Computed values

compound  space group  system  theory  result
Ca3PClBr2  P4/mmm  on the lattice of Ca3AsClBr2  HSE06 hybrid DFT  average electron effective mass 0.43 m₀
CuBC4N4  P-43m  -  MACE-MPA-0 (machine-learned potential)  V/N 15 Å³/atom
CaReF6  No. 148  -1.6% uniaxial strain along [0001]  DFT-LDA  largest local spin magnetic moment μ_spin 2.159 μ_B
Nb3Co4Ge4  No. 71  -  SevenNet-l3i5 (machine-learned potential)  V/N 14 Å³/atom